HfSiC2 (P6_3mc); DFT (PBEsol); average electron effective mass: 0.31 m₀
ZrSSe, sheet, -0.8% biaxial strain in its plane; GLLB-SC; average electron effective mass: 0.42 m₀
ZnCd2S3 (P3m1); LDA (VWN); average electron effective mass: 0.12 m₀
Al3B5N8 (Cm), uniaxially strained by +2% along [100]; optB88-vdW; average electron effective mass: 0.42 m₀